Computed values

1. PdCoAs6 (space group C2/m), neutral oxygen in an interstitial position, 32-atom host supercell: HISS (remark: doubtful) density of states within about 0.4 eV of the Fermi level 0.270 states/eV per atom
2. B1 UAs, silicon incorporated on the arsenic sublattice, 1-in-16 replacement: r2SCAN density of states within about 0.4 eV of the Fermi level 1.446 states/eV per atom, spin polarisation near the Fermi level 68.97 %, net spin moment of the cell 38.74 μB, largest spin moment on one atom 2.345 μB